crystal & symmetry & case & functional & result \\
\hline
HfVAl & P4/nmm & on the lattice of HfVGa & WC & average DOS within approximately ±0.2 eV of the Fermi level 0.902 states/eV per atom \\
LaAu2Si2 & I4/mmm & - & PBEsol+SOC & average DOS within approximately ±0.2 eV of the Fermi level 0.272 states/eV per atom \\
MgZrZn & P4/nmm & - & HSE06 & average DOS within approximately ±0.2 eV of the Fermi level 0.484 states/eV per atom \\
Al$_2$MoTi & P4/mmm, No. 123 & - & TM & average DOS within approximately ±0.2 eV of the Fermi level 0.602 states/eV per atom; mean Fermi velocity ⟨v$_F$⟩ 3.932 10⁵ m/s \\